{"formula": "clean W(110)", "case": "reaction MoOF4 → MoF4* + O* at a full inhibitor layer of aniline (bound by aniline → C6H6N* + ½ H2; 2.7 per nm²), less one molecule per cell,, in-plane cell area 1.48 nm²", "xc": "rev-vdW-DF2//r2SCAN+rVV10", "remark": "not checked against measurements; from a constrained structure, not a true saddle", "saddle-point energy relative to the isolated reactants [eV]": -3.95, "shift of the transition-state energy by the inhibitor, inhibited less uninhibited surface, each at its best site [eV]": -0.36}
{"formula": "HfO2(-111) (monoclinic, hydroxylated, terminal OH 2.3/nm², bridging OH 2.3/nm²)", "case": "reaction Ru(tmm)(CO)3 → RuC7H6O3* (in which the surface's O-H bond parts; Ru(tmm)(CO)3 = tricarbonyl(trimethylenemethane)ruthenium) at a full inhibitor layer of (dimethylamino)trimethylsilane (bound by SiMe3(NMe2) + H* → SiC3H9* + C2H7N; 3.1 per nm²), in-plane cell area 1.31 nm²", "xc": "rev-vdW-DF2//r2SCAN+rVV10", "remark": "not checked against measurements; a higher saddle may lie on the way", "saddle-point energy relative to the isolated reactants [eV]": 3.33, "ETS − EIS, with the adsorbed state as initial state (IS) [eV]": 3.69, "shift of the transition-state energy by the inhibitor, inhibited less uninhibited surface, each at its best site [eV]": 3.33}
{"formula": "bare TiN(100)", "case": "reaction Ru(cymene)(chd) → Ru(cymene)* + chd* (Ru(cymene)(chd) = (1,3-cyclohexadiene)(p-cymene)ruthenium) at a full inhibitor layer of bis(dimethylamino)dimethylsilane (bound by SiMe2(NMe2)2 → SiC4H12N* + C2H6N*; 1.1 per nm²), less one molecule per cell,, 1.78 nm² cell", "xc": "optB88-vdW//r2SCAN+rVV10", "remark": "not checked against measurements", "saddle-point energy relative to the isolated reactants [eV]": -0.43, "ETS − EIS, with the adsorbed state as initial state (IS) [eV]": 1.06, "energy of the adsorbed products relative to the separated reactants [eV]": -2.13}
{"formula": "clean Cu(111)", "case": "reaction [C4H9S]* + Ta(NtBu)(NMe2)3 → NMe2* + [C4H9S]Ta(NtBu)(NMe2)2* (Ta(NtBu)(NMe2)3 = (tert-butylimido)tris(dimethylamido)tantalum) at a full inhibitor layer of butanethiol (bound by BuSH → C4H9S* + ½ H2; 6.1 per nm²), less one molecule per cell,, in-plane cell area 1.48 nm²", "xc": "rev-vdW-DF2//r2SCAN+rVV10", "remark": "not checked against measurements; a higher saddle may lie on the way; a surface atom is drawn up, over an unknown barrier; an inhibitor lifts off the surface, over an unknown barrier; an unconfirmed saddle; includes a rearrangement of the surface; the top may be a constrained point on the way into the layer", "saddle-point energy relative to the isolated reactants [eV]": 1.76, "ETS − EIS, with the adsorbed state as initial state (IS) [eV]": 2.35}
{"formula": "bare Ru(0001)", "case": "reaction [C3H4F3S]* + HfCl4 → Cl* + [C3H4F3S]HfCl3 at a full inhibitor layer of CF3C2H4SH (bound by CF3C2H4SH → C3H4SF3* + ½ H2; 5.7 per nm²), less one molecule per cell,, 1.57 nm² cell", "xc": "r2SCAN+rVV10", "remark": "not checked against measurements; from a constrained structure, not a true saddle; the products lie above the transition state; the reference layer relaxed to a lower form; the top may be a constrained point on the way into the layer", "saddle-point energy relative to the isolated reactants [eV]": 0.10}